First-principles data

K2PBr5 (space group C2) / r2SCAN+D3(BJ) / theoretical band gap: 2.32 eV
TiTaCu intermetallic (space group P4/nmm, #129), at 9 GPa / PBEsol / theoretical band gap: 0.00 eV
ordered Cd0.5Zn0.5Se0.25Te0.75 (space group R3m, #160) / r2SCAN / hole mass (harmonic mean over directions): 0.273 m_e
LaCaPTe (space group R3m, #160) / PET-OMAD-S (machine-learned potential) / volume: 29.0 Å³ per atom
ordered Y3Sn0.5Ge0.5C (space group Fm-3m, #225) / HSE06 / density of states within about 0.2 eV of the Fermi level: 0.377 states/eV per atom
Be2SSe (space group P-4m2), +1% biaxial strain in the (100) plane / PBEsol0 / theoretical band gap: 3.95 eV
Y2CuAu intermetallic (space group Fm-3m, #225) / PET-OMat-S (machine-learned potential) / formation energy: -0.56 eV per atom
ordered Ge0.4Sn0.6 (space group R3m, #160) / LDA / elastic constant C44: 30.08 GPa / Poisson's ratio (Hill average): 0.250 / Vickers hardness (empirical estimate): 4.769 GPa / longitudinal speed of sound in a polycrystal: 4.021 km/s / transverse speed of sound in a polycrystal: 2.322 km/s / elastic Debye temperature: 251.5 K
niobium molybdenum sulfide (Nb3MoS8) (space group R3m, #160) / vdW-DF3-opt2 / formation energy: -1.18 eV per atom
PdTe2 (space group P-3m1), -2.25% uniaxial strain along [0001], other dimensions held / HSE06 / lowest optical phonon at the zone centre (negative if imaginary): 55.87 cm⁻¹
Bi2O2Se (space group I4/mmm, #139) / HISS / theoretical band gap: 1.51 eV
Ba2AuIn3 intermetallic (space group Cm, #8), under biaxial strain of +3% in the (001) plane, other dimensions fixed / HSE06 / density of states within about 0.2 eV of the Fermi level: 0.535 states/eV per atom / energy relative to the unstrained cell: 14.58 meV/atom / mean in-plane stress, positive in tension: 2.308 GPa
barium indium gallium germanide (BaInGa2Ge) (space group Imm2, #44) / OFR2 / density of states within about 0.2 eV of the Fermi level: 0.288 states/eV per atom
AuNa4IBrCl (space group P2/m, #10), [001] axis strained uniaxially by -0.8% / PBEsol / energy relative to the unstrained cell: 0.135 meV/atom / uniaxial stress, positive in tension: -0.201 GPa
LaFCl2 (space group P63/mmc, #194) / CAM-B3LYP / theoretical band gap: 9.09 eV
ordered GaAs0.5Sb0.5 (space group P-4m2, #115) / HSE06 / theoretical band gap: 0.80 eV; vs observed: GaAs0.5Sb0.5 (alloy, F-43m): band gap 0.81 eV
Cd2SrC3N6 (space group C2/m, #12) / r2SCAN / theoretical band gap: 2.96 eV
SrH4O2Br2 (space group C2/m, #12) / PBEsol / static dielectric constant: 4.4
Zr2Co2BiSb (space group P-4m2), 1 + 1 superlattice / vdW-DF2 / volume: 21.0 Å³ per atom
MgYAg2Si2 (space group P-3m1) / PBEsol / bulk modulus: 92 GPa
glaserite-type V2LuK3O8 / HSE06 / theoretical band gap: 5.00 eV
Sc2PdZn intermetallic (space group P4/mmm, #123) / PBEsol / lattice constant a: 3.297 Å / lattice constant c: 6.506 Å / density: 6.146 g/cm³ / mean distance to the nearest neighbour: 2.836 Å / mean distance from Pd to its 8 nearest neighbours: 2.830 Å
AlAsO4 (space group P3121, #152), -0.75% equibiaxial strain in (0001) / r2SCAN+rVV10 / theoretical smallest direct gap: 5.053 eV
ordered W0.5Mo0.5Rh (space group P4/mmm, #123) / PET-OMat-S (machine-learned potential) (remark: without LO-TO splitting) / highest zone-center phonon: 215 cm⁻¹
Tl2In3Cl2Br3 (space group Cm) / PET-MAD-S 1.6 (machine-learned potential) (remark: doubtful: the cell and its end members may not have kept one structure) / energy of mixing from Tl5Cl2Br3 and In5Cl2Br3 in the C2/m structure: 0.049 meV/atom
Cs3AgF6 (space group P-1), at 4 GPa / PBEsol (remark: doubtful: the cells may be in different spin or electronic states, so their differences needn't come from the stated change) / density: 5.329 g/cm³ / mean distance to the nearest neighbour: 2.324 Å / mean distance from the Ag site to its 6 nearest neighbours: 2.115 Å
SrV2O6 (space group C2/m), +0.8% biaxial strain in the (010) plane / HSE06+BSE / binding energy of the lowest direct exciton: 1.396 eV / energy of the lowest bright exciton: 3.388 eV / refractive index at 589 nm with excitons: 2.311
ordered In0.375Ga0.625P0.25As0.75 (space group R3m, #160) / HSE06 / volume: 24.3 Å³ per atom
ScZnIn2 intermetallic (space group P4/mmm, #123) / PET-OMat-S (machine-learned potential) / elastic constant C44: 31.29 GPa / Poisson's ratio (Hill average): 0.275 / longitudinal speed of sound in a polycrystal: 3.937 km/s / transverse speed of sound in a polycrystal: 2.194 km/s / elastic Debye temperature: 264.4 K
ordered Mg0.25Zn0.75S (space group P-43m, #215), -4.5% equibiaxial strain in (001) / r2SCAN / density: 3.714 g/cm³ / mean distance to the nearest neighbour: 2.325 Å / shortest distance from S to its first shell of neighbours: 2.314 Å / longest distance from S to its first shell of neighbours: 2.391 Å / strain normal to the (001) plane: 5.353 %
Tl2Ti2O7 (space group C2/m) / r2SCAN / electron effective mass: 0.77 electron masses
sodium lithium rhodium hydride (Na2LiRhH6) (space group P-3m1, #164) / PBEsol / elastic Debye temperature: 356.6 K